an I4/mcm CoSn2(110)/F-43m BAs(110) stack was studied in r²SCAN+rVV10 with HSE06 band edges (remark: this method failed a lab check: a barrier's change between two metals on one substrate), where its Schottky barrier Φn equals 1.44 eV and its Schottky barrier Φp equals 0.31 eV.
Within r²SCAN+rVV10 with HSE06 band edges, P6/mmm TiB2(10-11) on F-43m GaSb(110) (remark: this method failed a lab check: a barrier's change between two metals on one substrate) is found to have a Schottky barrier Φn of 0.34 eV and a Schottky barrier Φp of 0.28 eV.
a R-3m Bi(01-12)/P42/mnm MnF2(100) stack was studied in r²SCAN+rVV10 with HSE06 band edges (remark: this method failed a lab check: a barrier's change between two metals on one substrate), where its Schottky barrier Φn equals 1.67 eV and its Schottky barrier Φp equals 3.15 eV.
Within r²SCAN with HSE06 band edges, MgCu2/Ge(110) (remark: this method failed its lab check) is found to have a Schottky barrier Φn of 0.51 eV and a Schottky barrier Φp of 0.14 eV.
Within DFT-r2SCAN, B_Si at the C49-TiSi2(010)/Si(001) interface (1.69 × 10¹⁴ atoms per square centimeter) (remark: another sort of site lies lower; an idealized interface; this method failed its lab check) is found to have a barrier height for electrons (ΦB,n) of 0.72 eV and a valence-band Schottky barrier of 0.06 eV.
Within r²SCAN+rVV10 with HSE06 band edges, a P63/mmc NiAs(10-10)/I-42d AgAlS2(101) stack (remark: this method failed a lab check: a barrier's change between two metals on one substrate) is found to have a Schottky barrier Φn of 1.80 eV and a Schottky barrier Φp of 1.39 eV.
Within r²SCAN with HSE06 band edges, LaIr2 on SiGe(110) (remark: this method failed its lab check) is found to have a Schottky barrier Φn of 0.88 eV and a Schottky barrier Φp of 0.16 eV.
an I4/m Nb5Se4(100)/Fm-3m GeTe(110) stack was studied in r²SCAN+rVV10 with HSE06 band edges (remark: this method failed a lab check: a barrier's change between two metals on one substrate), where its Schottky barrier Φn equals 0.02 eV and its Schottky barrier Φp equals 0.26 eV.